DFT results

crystal & symmetry & system & functional & remark & result \\
\hline
Al$_{2}$Ag$_{3}$Sr & P6/mmm, No. 191 & -1.5% uniaxial strain parallel to [0001] & HSE & doubtful & total energy per atom referenced to zero strain 1.796 meV per atom \\
CdCu$_{2}$SiS$_{4}$ & Pmn2$_{1}$, No. 31 & (010) plane strained biaxially by +1.5% & GGA-PBEsol & - & total energy per atom referenced to zero strain 3.476 meV per atom; ⟨σ$_{∥}$⟩ (tension positive) 2.068 GPa \\
AlYO$_{2}$S & P4mm, No. 99 & (001) plane strained biaxially by -1.2% & SevenNet-l3i5 (machine-learned potential) & - & total energy per atom referenced to zero strain 3.898 meV per atom; ⟨σ$_{∥}$⟩ (tension positive) -3.599 GPa \\
TiNbV2N4 & P4/mmm & +1% biaxial strain in the (110) plane & GFN1-xTB (tight binding) & - & total energy per atom referenced to zero strain 1.175 meV per atom; ⟨σ$_{∥}$⟩ (tension positive) 2.170 GPa \\
chalcopyrite AlCuSe$_{2}$ & - & -1% uniaxial strain parallel to [001] & SCAN & - & total energy per atom referenced to zero strain 0.390 meV per atom; uniaxial stress σ (positive in tension) -0.559 GPa \\
Fe8Co3Pt2Ni3 & Amm2 & +1.6% biaxial strain in the (100) plane, other dimensions held & PET-OMat-S (machine-learned potential) & - & total energy per atom referenced to zero strain 7.383 meV per atom; ⟨σ$_{∥}$⟩ (tension positive) 5.973 GPa \\
B-Ta$_{2}$O$_{5}$ & - & +0.75% uniaxial strain parallel to [100] & r²SCAN & - & total energy per atom referenced to zero strain 0.509 meV per atom; uniaxial stress σ (positive in tension) 2.011 GPa \\
Zr2MnCu & Immm & -1.5% biaxial strain in the (001) plane & MACE-MPA-0 (machine-learned potential) & - & total energy per atom referenced to zero strain 4.116 meV per atom; ⟨σ$_{∥}$⟩ (tension positive) -2.596 GPa \\
Al$_{4}$Au$_{3}$La$_{2}$Ge & P$\bar{4}$m2, No. 115 & -1% uniaxial strain parallel to [100] & PET-OMat-S (machine-learned potential) & - & total energy per atom referenced to zero strain 0.724 meV per atom; uniaxial stress σ (positive in tension) -1.089 GPa \\
BiIn & P4/nmm, No. 129 & +2.4% biaxial (110) strain at constant perpendicular cell length & PET-MAD-S 1.6 (machine-learned potential) & doubtful: it relaxed to a cell whose proportions differ from the given one's by over 8% & total energy per atom referenced to zero strain 5.450 meV per atom; ⟨σ$_{∥}$⟩ (tension positive) 1.089 GPa \\
Pt$_{2}$Zr$_{2}$Te$_{3}$Se$_{5}$ & Pm, No. 6 & +0.8% uniaxial strain parallel to [010] & BEEF-vdW & - & total energy per atom referenced to zero strain 0.474 meV per atom; uniaxial stress σ (positive in tension) 0.678 GPa \\
MnSeO$_{4}$ & Cmcm, No. 63 & (001) plane strained biaxially by -1.5% & CHGNet 0.3.0 (machine-learned potential) & - & total energy per atom referenced to zero strain 1.373 meV per atom; ⟨σ$_{∥}$⟩ (tension positive) -1.074 GPa \\